With MACE-MPA-0 (machine-learned potential), we obtain for TiNi4Au (F-43m) a K_0 of 196 GPa.
With PET-OMat-S (machine-learned potential), we obtain for bct Sn (I4/mmm) a C11 of 52.20 GPa, a C12 of 57.70 GPa, a C13 of 34.93 GPa, a C33 of 57.15 GPa and a C44 of 6.18 GPa.
With DFT-PBEsol, we obtain for Mg2Co2Sn (P4/mbm) a magnetic moment per atom of 0.18 μB per atom.
With DFT-r2SCAN, we obtain for ZrPdGe (P6_3mc) a formation enthalpy of -0.88 eV per atom.
With DFT-HSE06, we obtain for TaCoRu (P63/mmc) a K_0 of 290 GPa.
With BEEF-vdW, we obtain for HfZrVS6 (Cm) (spins ferromagnetic) a DOS within ~0.4 eV of E_F of 0.405 states/eV per atom, an electron spin polarization in an energy window around E_F of 84.66 % and a maximum spin magnetic moment on a single atom of 1.118 μ_B.
Calculations on Co2NiPt3 (P3m1) with DFT-PBEsol (remark: doubtful) yield a MAE per atom (> 0 for easy axis) of 0.485 meV per atom and a magnetocrystalline anisotropy energy density (positive for an easy axis) of 5.936 MJ/m³.
Calculations on ordered CaS0.8Se0.2 (C2/m) with DFT-r2SCAN yield a formation enthalpy of -2.43 eV per atom.
Calculations on Eu2AgAuAs2 (P-6m2) (+3% uniaxial strain along [1-100], other dimensions held) with DFT-PBEsol yield an avg. NN distance r_NN of 2.807 Å, a shortest Eu–neighbor distance in the first coordination shell of 3.230 Å and a longest Eu bond length in the first coordination shell of 3.319 Å.
Calculations on Ag2CuSn2 (I4/mmm) with DFT-HSE06 yield a lowest zone-center optical phonon frequency (negative if imaginary) of 28.66 cm⁻¹.
Calculations on C6H6N2O2Te (P-1) (-2% biaxial strain in the (001) plane) with r²SCAN+D3(BJ) yield a volume of 11.2 Å^3/atom.
With BLYP, we obtain for MoIr3 (P6_3/mmc) (-0.5% biaxial strain in the (0001) plane) (remark: doubtful: the average over energy may be far from the value at the Fermi level itself, and can even change the other way) a DOS within ~0.2 eV of E_F of 0.626 states/eV per atom.
With DFT-r2SCAN, we obtain for CdBe2HgTe4 (I-42m) a volume of 28.5 Å^3/atom.
With DFT-r2SCAN, we obtain for Li2HgSnSSe3 (Cm) a theoretical direct band gap of 1.344 eV.
Calculations on Fe3Rh (Fm-3m) with DFT-HSE06 yield a theoretical energy band gap of 0.00 eV.
With SOGGA, we obtain for CaCu2GeSe4 (I-4) a median optical excitation energy of 2.888 eV.
Calculations on Hf3NbMn4 (Pmmm) (on the lattice of Ti3NbMn4) with DFT-r2SCAN yield a DOS within ~0.2 eV of E_F of 0.883 states/eV per atom.
With HSE06+D3, we obtain for CO2 (Pbcn) (at 2 GPa) a conduction-band effective mass of 0.71 m_0.
Calculations on Mg6Si2NF (Fm-3m) (+0.8% biaxial strain in the (111) plane) with DFT-PBEsol yield an E_strain of 0.911 meV per atom and a ⟨σ_∥⟩ (tension positive) of 1.161 GPa.
Calculations on HgInPTe (R3m) with DFT-r2SCAN yield a formation enthalpy of -0.23 eV per atom.
With rev-vdW-DF2, we obtain for SnAs4Se7 (P-3m1) a density of 5.688 g/cc, an avg. NN distance r_NN of 2.728 Å, a unit-cell edge length a of 3.875 Å, a unit-cell edge length c of 21.80 Å and a mean bond length between the As site and its 6 nearest neighbours of 2.748 Å.
With DFT-PBEsol, we obtain for Ca3Fe2PbO9 (P-3m1) a volume of 12.4 Å^3/atom.
With WC, we obtain for TaC (P6_3/mmc) (started as wurtzite) a DOS within ~0.2 eV of E_F of 0.423 states/eV per atom and an average Fermi velocity of 6.263 10⁵ m/s.
Calculations on InGaPSb (P-4m2) with DFT-r2SCAN yield a volume of 27.2 Å^3/atom.